At the DFT-PBE level, Cs2H6SnO6 in R-3 shows an elastic constant C44 of 6.30 GPa, a highest zone-centre vibration of the computed cell of 3544 cm⁻¹, a Poisson's ratio (Hill average) of 0.388, a longitudinal speed of sound in a polycrystal of 2.560 km/s, a transverse speed of sound in a polycrystal of 1.096 km/s and an elastic Debye temperature of 154.4 K.